Q: What does r2SCAN+rVV10 give for a Co atom occupying a Zn lattice site (site 4 of 7) in ordered Mg0.125Zn0.875O [R3m] (sublattice concentration 1/21)?
A: The substitutional energy is 1.2 eV.

Task: estimate the MS0 result for a neutral Mg vacancy in ordered Mg0.5Hg0.5Se [I-42d] (32 atoms/cell).
Answer: calculated max. energy gap near E_F 1.178 eV and calculated E_gap (HOMO-LUMO) 0.000 eV

Task: estimate the r2SCAN+rVV10 result for W3Mo [P4/mmm].
Answer: DOS within ~0.4 eV of E_F 0.454 states/eV per atom

Q: What does vdW-DF3-opt2 give for a neutral O vacancy (site 1 of 3) in a sheet of PdN2O6 (36 atoms/cell) (remark: doubtful: it relaxed to a cell whose proportions differ from the given one's by over 8%)?
A: The ionization potential is 7.3 eV.